Calculated properties

Q: What does r²SCAN-D4//ωB97X-D3(BJ) give for the gas-phase dissociative ionization e⁻ + RhCp(CO)(thf) → RhCp(thf) + CO⁺ + 2 e⁻ (thf: tetrahydrofuran) (remark: not checked against measurements)?
A: The thermochemical threshold energy at 0 K is 16.33 eV.

Task: estimate the r²SCAN-D4//ωB97X-D3(BJ) result for the gas-phase dissociative ionization e⁻ + BMe3(NHMe2) → BMe2(NHMe2)⁺ + CH3 + 2 e⁻ (remark: not checked against measurements).
Answer: thermochemical threshold energy at 0 K 8.09 eV

Task: estimate the PBE0-D3(BJ)//ωB97X-D3(BJ) result for the gas-phase dissociative ionization e⁻ + BMe2(hfac) → BMe(hfac)⁺ + CH3 + 2 e⁻ (hfac: hexafluoroacetylacetonato) (remark: not checked against measurements).
Answer: thermochemical threshold energy at 0 K 9.20 eV

Task: estimate the PBE0-D3(BJ)//ωB97X-D3(BJ) result for the gas-phase dissociative electron attachment e⁻ + Pt(CO)3(CNMe) → Pt(CO)2(CNMe)⁻ + CO (CNMe: methyl isocyanide) (remark: not checked against measurements).
Answer: thermochemical threshold energy at 0 K -0.18 eV

Q: What does CCSD(T)//ωB97X-D3(BJ) give for the gas-phase dissociative ionization e⁻ + Si(SiMe3)Cl3 → Si(SiMe3)Cl2⁺ + Cl + 2 e⁻ (remark: not checked against measurements)?
A: The thermochemical threshold energy at 0 K is 11.38 eV.

Q: What does ωB97M-V//ωB97X-D3(BJ) give for the gas-phase dissociative ionization e⁻ + YEt2(OH) → YEt(OH)⁺ (rearranged) + C2H5 + 2 e⁻ (remark: not checked against measurements)?
A: The thermochemical threshold energy at 0 K is 8.02 eV.

Task: estimate the CCSD(T)//ωB97X-D3(BJ) result for the gas-phase dissociative ionization e⁻ + Rh(EtCp) → Rh⁺ + EtCp + 2 e⁻ (remark: not checked against measurements; a large triples correction; an atom's spin-orbit lowering may be too small).
Answer: thermochemical threshold energy at 0 K 10.72 eV

Task: estimate the ωB97M-V//ωB97X-D3(BJ) result for the gas-phase dissociative electron attachment e⁻ + YH(NEtMe)2 → Y(NEtMe)2 + H⁻ (remark: not checked against measurements).
Answer: thermochemical threshold energy at 0 K 2.41 eV